Computed values

The band of the C-H stretch of CH2 bonded to C and N (the higher in wavenumber of 2 such; one mode per cell) at the reacting site before the step O-Hf(NEtMe)(OH)2* + H2O → O-Hf(OH)3* + HNEtMe (earlier: Hf(NEtMe)4 binds at O-H and loses NEtMe as HNEtMe, then H2O replaces the grafted group's NEtMe with OH, releasing HNEtMe (twice)) on α-cristobalite SiO2(101) with a single-silanol density of 4.9 nm⁻² (1.6 nm² per periodic cell) was studied in r2SCAN+rVV10 (remark: not checked against measurements), where its surface-normal component of the infrared intensity per cell equals 0.7 km/mol.

The band of the antisymmetric N-H stretch of NH2 bonded to Hf (one mode per cell) at the reacting site before the step N-Hf(NH2)(NEtMe)2* + NH3 → N-Hf(NH2)2(NEtMe)* + HNEtMe (earlier: Hf(NEtMe)4 binds at N-H and loses NEtMe as HNEtMe, then NH3 replaces the grafted group's NEtMe with NH2, releasing HNEtMe) on NH2/NH-terminated β-Si3N4(0001) (6.0 NH2 nm⁻², 6.0 NH nm⁻²) (1.5 nm² per periodic cell) was studied in rev-vdW-DF2 (remark: not checked against measurements), where its surface-normal component of the infrared intensity per cell equals 0.0 km/mol.

Within DFT-PBEsol, the band of the bend of SiH bonded to C and two Si (mixed with the C-Si stretch of SiH2 bonded to C and Si; skeletal bend at C bonded to four Si; the highest in wavenumber of 3 such; one mode per cell) at the reacting site after the step Si2H6(g) → Si2H5* + H* (at the two atoms of one dimer (bare Si and bare C)) on clean (2 × 1) Si(001) surface (2.4 nm² per periodic cell) (remark: not checked against measurements; the product may have lower forms) is found to have a surface-normal component of the infrared intensity per cell of 11 km/mol.

The band of the symmetric C-H stretch of CH3 bonded to Al (the higher in wavenumber of 2 such; one mode per cell) at the reacting site before the step AlMe2* → AlMe* + Me* (earlier: AlMe3 monomer dissociates at its bond to Me) on clean a-InGaZnO4 (1.2 nm² per periodic cell) was studied in DFT-PBEsol (remark: not checked against measurements; one small patch, and a learned potential made the glass; rough, from few k-points), where its sum of the two in-plane components of the infrared intensity per cell equals 16 km/mol.